| Formula | Case | Functional | Remark | Result |
|---|---|---|---|---|
| amorphous InGaZnO4 of low density (4.75 g/cm³) | O atom (bonded to 2 In and 1 Ga; 3.50 Å from the defect) at an O vacancy (charge 0; the missing O was bonded to 3 In; nearest metals In at 1.9 Å, In at 2.0 Å, In at 3.0 Å, Zn at 3.3 Å and In at 3.6 Å) | HSE06 on r2SCAN geometries | such values missed their lab check; a learned potential made the glass | quadrupole coupling C_Q of ¹⁷O 4.77 MHz |
| amorphous mixed oxide of indium, gallium and zinc in the atomic proportions 1:1:4 | O atom (bonded to 1 In and 3 Zn; 3.79 Å from the defect) at an O vacancy holding one H (charge -1; as H on metal; the missing O was bonded to 4 Zn; nearest metals Zn at 1.1 Å, Zn at 1.6 Å, Zn at 2.2 Å, Zn at 3.2 Å and Zn at 3.3 Å) | LAK on r2SCAN geometries | such values missed their lab check; a learned potential made the glass; metals trap two of the electrons, and in HSE06 such forms are almost never as stable as charge +1; includes a lasting rearrangement of the glass | quadrupole coupling C_Q of ¹⁷O -1.09 MHz |
| amorphous mixed oxide of indium, gallium and zinc in the atomic proportions 4:2:3 | O atom (bonded to 3 In at 2.07 to 2.16 Å), defect-free quenched configuration #6 | HSE06 on r2SCAN geometries | such values missed their lab check; a learned potential made the glass | quadrupole coupling C_Q of ¹⁷O 5.30 MHz |
| amorphous In-Zn oxide (In:Zn = 1:2) | O atom (bonded to 3 Zn; 3.44 Å from the defect) at an O vacancy (charge +2; the missing O was bonded to 3 In and 1 Zn; nearest metals In at 2.3 Å, Zn at 2.5 Å, In at 2.7 Å, In at 3.2 Å and In at 3.3 Å) | r²SCAN | such values missed their lab check; a learned potential made the glass | quadrupole coupling C_Q of ¹⁷O 4.70 MHz; field-gradient asymmetry η 0.15 |
| amorphous mixed oxide of indium, gallium and zinc in the atomic proportions 2:1:1 | O atom (bonded to 1 In, 1 Ga and 1 Zn at 1.85 to 2.03 Å), defect-free quenched configuration #1 | r²SCAN | such values missed their lab check; a learned potential made the glass | quadrupole coupling C_Q of ¹⁷O 5.41 MHz; field-gradient asymmetry η 0.09 |
| amorphous In-Ga-Zn oxide (In:Ga:Zn = 1:2:1) | O atom (bonded to 3 Ga; 3.96 Å from the defect) at interstitial H (charge -1; as H on metal; nearest metals In at 1.8 Å, In at 2.6 Å, In at 3.2 Å, In at 3.4 Å and Ga at 3.4 Å) | r²SCAN | such values missed their lab check; a learned potential made the glass; usually not the lowest form at this charge; the sign means little, as η is near 1 | quadrupole coupling C_Q of ¹⁷O -4.94 MHz; field-gradient asymmetry η 0.94 |
| amorphous mixed oxide of indium, gallium and zinc in the atomic proportions 5:1:6 | O atom (bonded to 2 In and 1 Ga; 2.47 Å from the defect) at an O vacancy holding one H (charge -1; as H on metal; the missing O was bonded to 3 In; nearest metals In at 1.9 Å, In at 2.2 Å, In at 2.4 Å, In at 2.5 Å and Ga at 3.6 Å) | LAK on r2SCAN geometries | such values missed their lab check; a learned potential made the glass; it may ionize in a larger cell; metals trap two of the electrons, and in HSE06 such forms are almost never as stable as charge +1; includes a lasting rearrangement of the glass | quadrupole coupling C_Q of ¹⁷O 4.85 MHz |
| amorphous mixed oxide of indium, gallium and zinc in the atomic proportions 2:2:1 | O atom (bonded to 2 In and 1 Zn; 3.65 Å from the defect) at interstitial H (charge -1; as a hydroxyl; nearest metals Zn at 2.5 Å, In at 2.7 Å, In at 2.8 Å, Ga at 2.9 Å and Zn at 2.9 Å) | r²SCAN | such values missed their lab check; a learned potential made the glass; it may ionize in a larger cell; metals trap two of the electrons, and in HSE06 such forms are almost never as stable as charge +1; includes a lasting rearrangement of the glass | quadrupole coupling C_Q of ¹⁷O 4.66 MHz; field-gradient asymmetry η 0.12 |